Q: What does rev-vdW-DF2 give for the IrSi(011) slab with one Pd atom substituted at the Ir site 0.8 Å below its Si-terminated surface (crystal axes b, a, c in order of increasing length) (remark: this method missed its lab check on pure metals)?
A: The energy to replace one iridium atom with palladium using the elemental solids as reservoirs is -0.37 eV and the energy of segregation from the corresponding site 3.5 Å deep to this site (negative if favorable) is -0.21 eV.

Q: What does r2SCAN ΔSCF give for the Mg(Si)-Hf(Si) associate in beta-trisilicon tetranitride (#176) (charge 0, atom: Mg with 4 N at 1.92 to 2.13 Å, part of the defect) (remark: such values missed their lab check, which had only other elements; the frozen core may make Mg's shifts 10 to 20% too large)?
A: The Mg 2p XPS chemical shift vs. Mg on the Si site (q = -2) is 1.65 eV, the initial-state component of the Mg 2p XPS chemical shift, referenced to magnesium substituting for silicon in the -2 charge state is 1.67 eV and the final-state relaxation contribution to the Mg 2p BE shift (reference: Mg on the Si sublattice at charge -2) is -0.02 eV.

Q: What does r2SCAN with semicore states give for a Zn atom (bonded to 4 O at 1.92 to 1.99 Å) (the lower in coupling of 2 such) in amorphous In-Zn mixed oxide with a molar In-to-Zn ratio of 1:3 (no defects, quench #6) (remark: such values missed their lab check; a learned potential made the glass; the sign means little, as η is near 1)?
A: The ⁶⁷Zn quadrupolar coupling constant C_Q is -9.8 MHz.

Q: What does rev-vdW-DF2 give for Ru(acac)3 adsorbed on Ru(10-15) precovered with 5.9 NH per nm² (1.69 nm² cell, acac: acetylacetonate) (remark: the layer rearranges into a higher form than its reference, and a lower one may exist; the search may have missed a lower arrangement of the layer)?
A: The shortest bond between an Ru atom of the adsorbate and an Ru atom of the surface is 2.57 Å, the d_min(O–Ru), adsorbate O to surface Ru is 2.08 Å, the d_min(C–Ru), adsorbate C to surface Ru is 2.11 Å, the longest C–C bond in the adsorbed species is 1.51 Å, the maximum Ru-O bond length within the adsorbate is 2.11 Å and the maximum C-O bond length within the adsorbate is 1.37 Å.